{"formula": "freestanding ZrO2 membrane with (001) faces and 6 cation layers, derived from the polar oIII polymorph (Pca2_1)", "case": "polar c axis, 1 O replaced by 2 Cl apiece on each surface per 27 Å² cell, faces labeled by the as-cut polarization", "xc": "LDA on r²SCAN+rVV10 geometries", "remark": "not checked against measurements", "parent-crystal ΔE vs. bulk monoclinic (P21/c) [meV per cation]": 40.1}
{"formula": "a free-standing (101) film of 5 cation layers cut from tetragonal (P42/nmc) HfO2", "case": "indexed on a 3.6 × 3.6 × 5.2 Å cell, 1×2 cell, bare", "xc": "PBEsol on r²SCAN+rVV10 geometries", "remark": "not checked against measurements", "parent-crystal ΔE vs. bulk monoclinic (P21/c) [meV per cation]": 134.8}
{"formula": "a free-standing (111) film of 5 cation layers cut from polar orthorhombic (Pca21) Hf0.5Zr0.5O2", "case": "polar axis c, Hf and Zr in alternate planes, with 1 NH3 taken up on each face per 45 Å² cell", "xc": "PBEsol on r²SCAN+rVV10 geometries", "remark": "not checked against measurements", "parent-crystal ΔE vs. bulk monoclinic (P21/c) [meV per cation]": 55.2}